[r2SCAN+SOC] Ru3Ga2Al(010) surface in Cmmm, 6.3 Å film: density of states within about 0.2 eV of the Fermi level = 0.936 states/eV per atom
[MACE-MPA-0 (machine-learned potential)] Sr2Pt3AgGe4 in C222, Si substituting for Ge (site 3 of 3), 1 in 12: substitution energy = -0.20 eV